Crystal & Symmetry & experiment & Theory & Result \\
\hline
monoclinic Co(HF$_2$)$_3$ & No. 12 & - & r2SCAN+U & computed bandgap 2.4 eV \\
trigonal AgBr & No. 156 & AgBr (Fm-3m): formation enthalpy -100.37 kJ/mol (298 K) & HSE06 hybrid DFT & ΔH$_f$ -0.5 eV per atom \\